[r²SCAN] tetragonal YSc5Ni4 intermetallic [P4/mmm]: spectral reflectance R(λ) at 450 nm = 36 %, spectral reflectance R(λ) at 550 nm = 39 %, spectral reflectance R(λ) at 633 nm = 46 %, spectral reflectance R(λ) at 650 nm = 48 %
[r²SCAN] hexagonal niobium iron boride (Nb7Fe3B8) [P6/mmm]: spectral reflectance R(λ) at 450 nm = 50 %, spectral reflectance R(λ) at 550 nm = 51 %, spectral reflectance R(λ) at 633 nm = 53 %, spectral reflectance R(λ) at 650 nm = 53 %
[r²SCAN] hexagonal uranium ruthenium boride (URu3B2) [P6/mmm]: spectral reflectance R(λ) at 450 nm = 56 %, spectral reflectance R(λ) at 550 nm = 56 %, spectral reflectance R(λ) at 633 nm = 57 %, spectral reflectance R(λ) at 650 nm = 58 %
[r²SCAN] tetragonal Sc4NiBi2 intermetallic [I4/mcm]: spectral reflectance R(λ) at 450 nm = 43 %, spectral reflectance R(λ) at 550 nm = 43 %, spectral reflectance R(λ) at 633 nm = 44 %, spectral reflectance R(λ) at 650 nm = 45 %
[r²SCAN] monoclinic Rh2Ga9 intermetallic [Pc]: spectral reflectance R(λ) at 450 nm = 63 %, spectral reflectance R(λ) at 550 nm = 62 %, spectral reflectance R(λ) at 633 nm = 61 %, spectral reflectance R(λ) at 650 nm = 61 %
[r²SCAN] orthorhombic samarium cobalt carbide (SmCoC2) [Amm2]: spectral reflectance R(λ) at 450 nm = 40 %, spectral reflectance R(λ) at 550 nm = 35 %, spectral reflectance R(λ) at 633 nm = 33 %, spectral reflectance R(λ) at 650 nm = 34 %
[r²SCAN] tetragonal yttrium platinum silver silicide (Y2Pt3AgSi4) [P-4m2]: spectral reflectance R(λ) at 450 nm = 39 %, spectral reflectance R(λ) at 550 nm = 39 %, spectral reflectance R(λ) at 633 nm = 49 %, spectral reflectance R(λ) at 650 nm = 51 %
[r²SCAN+rVV10] rhombohedral mercury manganese telluride (HgMnTe2) [R3m]: spectral reflectance R(λ) at 450 nm = 44 %, spectral reflectance R(λ) at 550 nm = 42 %, spectral reflectance R(λ) at 633 nm = 47 %, spectral reflectance R(λ) at 650 nm = 48 %
[r²SCAN] orthorhombic palladium arsenide (Pd2As) [Amm2]: spectral reflectance R(λ) at 450 nm = 45 %, spectral reflectance R(λ) at 550 nm = 51 %, spectral reflectance R(λ) at 633 nm = 59 %, spectral reflectance R(λ) at 650 nm = 61 %
[r²SCAN] C14 Laves phase Tc2Sc: spectral reflectance R(λ) at 450 nm = 59 %, spectral reflectance R(λ) at 550 nm = 64 %, spectral reflectance R(λ) at 633 nm = 67 %, spectral reflectance R(λ) at 650 nm = 68 %
[r²SCAN] orthorhombic Sc2Ag intermetallic [Pnma]: spectral reflectance R(λ) at 450 nm = 46 %, spectral reflectance R(λ) at 550 nm = 46 %, spectral reflectance R(λ) at 633 nm = 47 %, spectral reflectance R(λ) at 650 nm = 49 %
[r²SCAN] orthorhombic molybdenum platinum silicide (MoPt3Si4) [Pnma]: spectral reflectance R(λ) at 450 nm = 45 %, spectral reflectance R(λ) at 550 nm = 43 %, spectral reflectance R(λ) at 633 nm = 44 %, spectral reflectance R(λ) at 650 nm = 43 %